Computed values

We ran optB88-vdW//rev-vdW-DF2 on the reaction RuCl2(CO)3* + B* → RuCl(CO)3* + BCl* on Ru(0001) precovered with 23.9 B per nm² (1.59 nm² cell) (remark: the same calculation in rev-vdW-DF2 missed its lab check on clean surfaces' barriers; an adsorbed state may be short-lived; the barrier may be too high, as the path starts above the reactants' lowest state; the surface itself rearranges; the layer rearranges into a higher form than its reference, and a lower one may exist; the search may have missed a lower arrangement of the layer) and found that its barrier height from the separately adsorbed reactants is 2.07 eV.